Simulation summary

We ran r2SCAN on the hexagonal CrGe<sub>3</sub>Pr (11-20) surface [P6<sub>3</sub>/mmc, No. 194] and found that its work function is 4.24 eV.
When the monoclinic La<sub>3</sub>NiPt (001) surface [P2<sub>1</sub>/m, No. 11] is calculated with r2SCAN, the surface energy is 0.78 J/m2.
We ran r2SCAN+rVV10 on hexagonal Ge<sub>3</sub>Sc<sub>5</sub> [P6<sub>3</sub>/mcm, No. 193] and found that its bulk modulus is 93 GPa.
We ran r2SCAN on monoclinic CuSc<sub>2</sub>Si<sub>2</sub> [C2/m, No. 12] and found that its bulk modulus is 115 GPa.
We ran PBEsol on the hexagonal CuGa<sub>3</sub>Ta<sub>2</sub> (10-10) surface [P6<sub>3</sub>/mmc, No. 194] and found that its work function is 4.57 eV.
We ran r2SCAN+rVV10 on monoclinic As<sub>3</sub>Ba [C2/m, No. 12] and found that its density is 5.48 g/cm³, its energy above competing phases is -26 meV/atom, its cohesive energy is 3.65 eV/atom and its states at Fermi level is 0.06 per eV per atom.
We ran r2SCAN on orthorhombic Co<sub>5</sub>MgSc<sub>12</sub> [Immm, No. 71] and found that its volume is 19.8 Å³/atom.
We ran r2SCAN on the orthorhombic Pd<sub>2</sub>Te<sub>2</sub>Y<sub>7</sub> (011) surface [Imm2, No. 44] (remark: on the first side of (011), C next to Y, H to Pd and Y) and found that its barrier to splitting gaseous CH4 in r2SCAN is 0.549 eV, its energy of CH4's fragments side by side in r2SCAN is -0.83 eV and its transition-state energy for splitting CH4 in r2SCAN is 0.55 eV.
We ran r2SCAN on the hexagonal GaO<sub>3</sub>Sc (11-20) surface [P6<sub>3</sub>cm, No. 185] (remark: on (11−20), with the saddle 0.61 eV below the gas) and found that its barrier to splitting gaseous H2O in r2SCAN is 0.00 eV.
When rhombohedral AuO<sub>2</sub>Tl [R-3m, No. 166] is calculated with r2SCAN, the formation energy is -0.49 eV/atom.
We ran r2SCAN+rVV10 on orthorhombic NaPdRbSb<sub>2</sub> [Cmcm, No. 63] and found that its shear modulus is 15 GPa and its Young's modulus is 39 GPa.
When FeMgO<sub>4</sub>Si olivine is calculated with r2SCAN+U, the bulk modulus is 137 GPa.
When the hexagonal BaGaGe (10-13) surface [P6<sub>3</sub>/mmc, No. 194] is calculated with r2SCAN, the surface energy is 0.61 J/m2.
We ran r2SCAN on the (112) surface of NbMnP [Pnma] and found that its work function is 4.18 eV.
We ran HSE06 on trigonal As<sub>2</sub>Bi<sub>4</sub>S<sub>3</sub> [P-3m1, No. 164] (remark: without spin-orbit coupling) and found that its calculated band gap is 0.89 eV.
We ran r2SCAN on C40 Ge<sub>2</sub>Nb and found that its density is 8.15 g/cm³, its energy above competing phases is -35 meV/atom, its cohesive energy is 5.05 eV/atom and its states at Fermi level is 0.47 per eV per atom. In experiments on it, the density is 8.295 g/cm³ (CrSi2 type, X-ray density).
When orthorhombic Ba<sub>3</sub>MgTl [Pmc2<sub>1</sub>, No. 26] is calculated with r2SCAN+rVV10, the volume is 45.6 Å³/atom.
We ran r2SCAN on the (017) surface of Y3Ni4P4 [Immm] (remark: on (017), N next to Y, H to Ni and Y) and found that its barrier to splitting adsorbed NH3 in r2SCAN is 0.87 eV, its energy of NH3's fragments side by side in r2SCAN is -1.18 eV and its transition-state energy for splitting NH3 in r2SCAN is -0.223 eV.
We ran r2SCAN+rVV10 on chalcopyrite AgInSe2 [I-42d] and found that its energy of the cheapest swap of two unlike atoms is 1.05 eV.
We ran r2SCAN on tetragonal GeScZn<sub>2</sub> [P4/mmm, No. 123] and found that its mean energy of a set of vacancies is 1.02 eV.
We ran r2SCAN on the (001) surface of MgCoNi [Amm2] and found that its adsorption energy of O by r2SCAN is -1.441 eV.
We ran r2SCAN+rVV10 on InSb3Te6 [R-3m] and found that its magnetic moment is 0.00 μB/atom.
We ran r2SCAN+rVV10 on monoclinic AsC<sub>3</sub>F<sub>8</sub>N<sub>3</sub> [C2/c, No. 15] and found that its magnetic moment is 0.00 μB/atom.
When Ca2Pd9Ge3 [C2/c] is calculated with r2SCAN, the magnetic moment is 0.00 μB/atom.
We ran r2SCAN on hexagonal Ge<sub>2</sub>HfRh<sub>3</sub> [P6<sub>3</sub>/mmc, No. 194] and found that its elongation of the equilibrium shape is 1, its flatness of the equilibrium shape is 1.12, its share of the equilibrium shape on its main form of face is 36 %, its mean surface energy of the equilibrium shape is 1.79 J/m², its formation energy of a 5 nm particle is -0.575 eV per atom and its sphericity of the equilibrium shape is 0.96.
We ran r2SCAN on He at an interstitial site in tetragonal InPd<sub>6</sub>Ta [P4/mmm, No. 123] (remark: in a cell of 16 atoms) and found that its binding energy of one added He atom is -3.40 eV and its volume that one added He atom takes up is 12.9 Å³.
We ran PET-MAD, on structures that it relaxed and DFT didn't on the hexagonal InN<sub>2</sub>Zr<sub>3</sub> (0001) surface [P6<sub>3</sub>/mmc, No. 194] (remark: on the Zr side of (0001), with the saddle 0.48 eV below the gas) and found that its barrier to splitting gaseous NH3 by a learned potential, which relaxed the structures is 0.00 eV.
When the tetragonal HgMgSe<sub>4</sub>Zn<sub>2</sub> (001) surface [I-4, No. 82] is calculated with HSE06, as a correction to r2SCAN+rVV10, the ionisation energy by HSE06 is 6.08 eV and the electron affinity by HSE06 at the most stable face is 4.07 eV.
We ran the study of a defect (r2SCAN+rVV10, against HSE06's band edges) on interstitial Co in Ag2HgSiTeS3 [Cm] and found that its defect's formation energy in mid-gap, under the growth that favours it is 1.64 eV and its interstitial's formation energy in mid-gap, from its element is 1.03 eV.
We ran r2SCAN on monoclinic KPrSe<sub>4</sub>Si [P2<sub>1</sub>, No. 4] (remark: 4f moments left out) and found that its magnetic moment is 0.00 μB/atom.
We ran the study of a defect (r2SCAN+rVV10, along one configuration coordinate) on As incorporated on the Se sublattice in monoclinic BrRe<sub>3</sub>Se<sub>4</sub> [P2<sub>1</sub>/c, No. 14] and found that its defect's Huang-Rhys factor is 4.3 and its room-temperature width of the acceptor's emission band is 0.18 eV.
We ran r2SCAN+rVV10 on orthorhombic KTe<sub>6</sub>Zr<sub>2</sub> [Amm2, No. 38] and found that its shear modulus is 22 GPa and its Young's modulus is 54 GPa.